Relaxed structures from a DFT study of the gas-phase protolysis Nb(N(CH3)2)5 + HCl → Nb(N(CH3)2)4Cl + HN(CH3)2

They can include metastable forms and fragments. Learned potentials proposed many of the starting structures.

A free molecule (8 C, 1 Cl, 24 H, 4 N and 1 Nb atoms, singlet), relaxed in ωB97X-D3(BJ):
38
pbc="F F F"
Nb 0.275 -0.416 -0.158
C 0.748 -1.587 2.479
H -0.2 -2.037 2.143
H 1.493 -2.402 2.533
H 0.591 -1.176 3.494
N 1.179 -0.564 1.55
C 2.417 0.099 1.885
H 2.661 0.861 1.128
H 2.357 0.603 2.869
H 3.253 -0.624 1.916
C -1.679 -2.237 -1.634
H -1.632 -3.295 -1.314
H -2.677 -2.046 -2.072
H -0.928 -2.107 -2.423
N -1.437 -1.333 -0.525
C -2.491 -1.387 0.471
H -2.308 -0.653 1.269
H -3.474 -1.159 0.018
H -2.564 -2.391 0.934
C -1.566 1.916 -0.373
H -1.313 2.992 -0.443
H -1.512 1.487 -1.383
H -2.617 1.844 -0.03
N -0.668 1.221 0.534
C -0.696 1.823 1.849
H -0.374 2.883 1.817
H -0.034 1.28 2.535
H -1.719 1.814 2.277
C 1.69 1.898 -1.48
H 1.278 2.612 -2.218
H 1.488 2.297 -0.476
H 2.786 1.859 -1.628
N 1.091 0.586 -1.637
C 1.248 0.059 -2.982
H 0.852 0.774 -3.727
H 0.718 -0.894 -3.097
H 2.313 -0.133 -3.211
Cl 1.449 -2.47 -0.888

The products' complex (10 C, 1 Cl, 31 H, 5 N and 1 Nb atoms, singlet), relaxed in ωB97X-D3(BJ):
48
pbc="F F F"
Nb 0.008 -0.007 0.401
C -1.498 -2.745 -0.909
H -2.032 -2.59 0.036
H -1.449 -3.827 -1.129
H -2.046 -2.254 -1.723
N -0.152 -2.164 -0.805
C 0.599 -2.359 -2.049
H 1.643 -2.057 -1.901
H 0.575 -3.414 -2.376
H 0.162 -1.738 -2.843
C 2.937 0.619 0.33
H 3.524 0.738 1.261
H 3.661 0.449 -0.491
H 2.417 1.567 0.138
N 1.991 -0.481 0.454
C 2.699 -1.713 0.722
H 3.368 -1.998 -0.116
H 3.336 -1.614 1.622
H 2.007 -2.54 0.924
C -2.887 0.076 1.358
H -2.32 0.121 2.295
H -3.453 -0.875 1.36
H -3.622 0.904 1.342
N -2 0.155 0.207
C -2.778 0.194 -1.017
H -3.361 1.134 -1.083
H -2.125 0.134 -1.898
H -3.508 -0.635 -1.063
C 1.254 0.845 -2.328
H 0.786 0.632 -3.31
H 1.923 0.017 -2.076
H 1.872 1.755 -2.456
N 0.257 1.041 -1.294
C -0.48 2.266 -1.557
H -1.274 2.42 -0.819
H 0.195 3.143 -1.52
H -0.947 2.252 -2.562
C 0.991 1.238 2.953
H 0.421 1.031 3.878
H 1.565 2.171 3.105
H 1.688 0.405 2.803
N 0.085 1.363 1.82
C -0.826 2.475 2.015
H -1.366 2.383 2.977
H -0.275 3.434 2.034
H -1.571 2.52 1.211
Cl -0.312 -1.8 2.138
H 0.315 -2.673 -0.061
